According to PBEsol+D3, KNa<sub>2</sub>P (potassium sodium phosphide) [#225] has a formation energy per atom of -0.33 eV/atom.
At the HISS level, Cd<sub>3</sub>GeI<sub>8</sub> [#166] ((0001) in-plane biaxial strain of +1%) shows a calculated lowest direct bandgap of 3.501 eV.
At the PBEsol level, niobium(II) oxide [#221] (+0.5% [111] uniaxial strain) shows a minimum optical phonon frequency ω<sub>min</sub> at the Γ point (imaginary modes negative) of 161.5 cm⁻¹.
According to rev-vdW-DF2, 1T-palladium diselenide [#164] (under uniaxial strain of +2% in the [0001] direction, other dimensions fixed) has a minimum optical phonon frequency ω<sub>min</sub> at the Γ point (imaginary modes negative) of 122.9 cm⁻¹.
According to PBEsol, Ba<sub>2</sub>Ca<sub>2</sub>ZnCdS<sub>6</sub> [#38] has a formation energy per atom of -1.68 eV/atom.
At the PBEsol level, AuCuInGaTeSe3 [P1] shows a formation energy per atom of -0.31 eV/atom.
According to PBEsol, Ti<sub>2</sub>TaAl<sub>5</sub> intermetallic [#47] has a Debye temperature from elastic constants of 524.3 K.
At the LDA level, SrNi<sub>2</sub>Al intermetallic [#166] shows a minimum optical phonon frequency ω<sub>min</sub> at the Γ point (imaginary modes negative) of 83.87 cm⁻¹.